hexagonal close-packed titanium was studied in PBEsol, where its lattice constant a equals 2.901 angstrom, its unit cell dimension c equals 4.590 angstrom, its crystallographic density Dx equals 4.752 g/cm³, its average nearest-neighbor distance equals 2.841 angstrom and its Ti–neighbour distance averaged over the 12 closest atoms equals 2.871 angstrom. When it is measured, a = 2.951, c = 4.685 Å (hexagonal) and the density is 4.5 g/cm³ (298 K).
Within r²SCAN, Au2Ag3 (C2/m) is found to have a lattice constant a of 9.122 angstrom, a b lattice parameter of 4.126 angstrom, a unit cell dimension c of 6.433 angstrom, a crystallographic density Dx of 13.72 g/cm³, an average nearest-neighbor distance of 2.890 angstrom and a lattice angle β of the conventional cell of 134.2 °.